When the (001) monoclinic TiGeSi surface (C2/c) (film thickness 6.5 Å) is calculated with r2SCAN, the surface energy is 1.83 J/m².

When the (110) chalcopyrite CuBS2 surface (film thickness 3.6 Å) is calculated with PBE, the surface energy is 0.14 J/m².

When the (010) orthorhombic CsNC surface (Amm2) (film thickness 14.4 Å) is calculated with r²SCAN+D4, the surface energy is 0.19 J/m².

We ran LDA on the (100) orthorhombic Li2AgAlN2 surface (Pmn21) (film thickness 6.4 Å) (remark: doubtful: it includes the strain energy of another functional's geometry) and found that its surface energy is 1.06 J/m².

Experiment gives TiO2 (rutile, P42/mnm) a mean surface energy of 2.2 J/m² (anhydrous surface). When the (001) orthorhombic TiO2 surface (Pnma) (film thickness 4.5 Å) is calculated with Buckingham (force field), the surface energy is 0.74 J/m².

When the (010) surface of Pb6SeS5 (C2/m) (12.8 Å film) is calculated with PBE, the surface energy is 0.28 J/m².

We ran PBEsol on the (101) surface of AgO (P42/mmc) (8.3 Å film) and found that its surface energy is 0.56 J/m².

When the (010) surface of Zr3WRu2Si3 (Amm2) (17.8 Å film) is calculated with BLYP (remark: doubtful: it includes the strain energy of another functional's geometry), the surface energy is 1.97 J/m².